We ran mBJ on a neutral Al vacancy in zinc-blende AlAs (F-43m) (54-atom cell) (remark: doubtful: the moment doesn't fit the electron count, so bands are partly filled on this k-mesh) and found that its total spin magnetic moment of the cell is 1.25 μB and its highest spin moment of any atom is 0.141 μB.

When La₄PSe₃ (I4/mmm) is calculated with hybrid DFT (HSE06), the elastic modulus C33 is 178.3 GPa, the elastic modulus C44 is 25.73 GPa, the Hill-averaged Poisson ratio is 0.267, the polycrystalline P-wave velocity is 4.624 km s⁻¹, the isotropic aggregate VS is 2.608 km s⁻¹ and the Debye temperature ΘD from the average sound velocity is 284.8 K.